Calculated properties

We ran DFT (r2SCAN) on H at the symmetric tilt GB in hcp Ru with boundary plane (20-21) and tilt axis [1-210] (interstitially segregated, 1.39 solute atoms per square nanometre) and found that its shortest H-Ru distance is 1.90 Å, its Bader charge of the H solute is -0.21 e and its expansion normal to the boundary, relative to the clean one is 0.02 Å.